Computed values

clean, 2×1-reconstructed (001) face of silicon, band of the Si-C stretch of CH3 bonded to Si (one mode per cell) at the reacting site after the step SiH3CH3(g) → SiH2CH3* + H* (at the two atoms of one dimer (bare Si and bare Ge)), 2.4 nm² cell
functional: rev-vdW-DF2
remark: the product may have lower forms
bond length averaged over the stretching bonds: 1.881 Å

amorphous Si3N4 slab bearing 4.3 NH2 and 4.3 NH per square nanometer of surface, band of the Si-N stretch of NH2 bonded to Si (mixed with the motion of the slab's own bonds; the higher in wavenumber of 2 such; 2 modes per cell) at the reacting site after the step N-H* + SiMe3(NMe2) → N-SiMe3* + HNMe2, 1.2 nm² cell
functional: DFT-PBEsol
remark: one small patch, and a learned potential made the glass; the product may have lower forms
bond length averaged over the stretching bonds: 1.730 Å